First-principles data

At the r2SCAN+rVV10 with HSE06 band edges level, hydrogen replacing selenium in rock salt lead monoselenide in Fm-3m (under the most favourable growth conditions for the dopant, Δμ_H = -0.71 eV and Δμ_Se = -1.33 eV relative to the elemental phases) (remark: not checked against measurements) shows a ΔE<sub>f</sub>(q = +1) with the Fermi energy at the VBM of 1.46 eV and a formation energy for E<sub>F</sub> in the middle of the band gap of 1.82 eV.
According to r2SCAN with HSE06 band edges, interstitial Ag in zinc-blende AlP in F-43m (in the growth that favours it most, with chemical potentials relative to the elements of 0 eV for Ag) (remark: a lower state may be missing; not checked against measurements) has a ΔE<sub>f</sub>(q = +1) with the Fermi energy at the VBM of 0.83 eV, a ΔE<sub>f</sub>(q = -1) with the Fermi energy at the VBM of 6.00 eV and a formation energy for E<sub>F</sub> in the middle of the band gap of 1.98 eV.
At the r2SCAN+rVV10 with HSE06 band edges + a hydrogenic model with r2SCAN's band mass level, a zinc interstitial defect in rhombohedral dibismuth tritelluride (optimal growth conditions for doping, Zn at -0.62 eV on a chemical-potential scale where the pure element is 0) (remark: a lower state may be missing; not checked against measurements) shows a ΔE<sub>f</sub>(q = +1) with the Fermi energy at the VBM of 0.64 eV and a ΔE<sub>f</sub>(q = 0) with the Fermi energy at the VBM of 1.48 eV.
At the r2SCAN+rVV10 with HSE06 band edges level, Te on Se's site in wurtzite CdSe in P63mc (in the growth that favours it most, with chemical potentials relative to the elements of -1.03 eV for Te and -1.45 eV for Se) (remark: not checked against measurements) shows a ΔE<sub>f</sub>(q = +2) with the Fermi energy at the VBM of 0.70 eV, a ΔE<sub>f</sub>(q = 0) with the Fermi energy at the VBM of 0.10 eV and a formation energy for E<sub>F</sub> in the middle of the band gap of 0.10 eV.